HSE06 hybrid DFT predicts that a (110)-oriented HgRb2O2 surface (space group I4/mmm) (film 8.7 angstroms in thickness) has a CBM depth below vacuum of 1.2 eV. r2SCAN meta-GGA predicts that a Br dopant on a S site (site 5 of 5) in Zn4Cd4S5Te3 (space group P3m1) (1-in-15 replacement) has a substitutional energy of 0.9 eV.